First-principles data

RPBE//rev-vdW-DF2 predicts that *CHCO → *CHC + *O over Ru(10-11) has an activation energy from the adsorbed reactant of 0.79 eV.
r²SCAN+rVV10//rev-vdW-DF2 gives the reaction Mo((CH3)3CN)2(N(CH3)2)2* → Mo(CH3C(CH2)(CH3)N)((CH3)3CN)(N(CH3)2)2* + H* on Mo(110) precovered with 9.1 H per nm² (1.75 nm² surface supercell) (remark: the same calculation in rev-vdW-DF2 missed its lab check on clean surfaces' barriers) an activation energy from the adsorbed reactant of 0.99 eV, an ETS − E(gas-phase reactant) of -3.81 eV and a change in apparent activation energy relative to the clean surface, both measured from the gas phase of 0.67 eV.
RPBE//rev-vdW-DF2 predicts that the reaction Rh(cod)(Cp)* → Rh(cyclo[CCHCHCHCH])(cod)* + H* on Rh(211) (cod: 1,5-cyclooctadiene) (remark: the reactant is unbound in this method, so this means little) has an activation energy from the adsorbed reactant of 0.48 eV.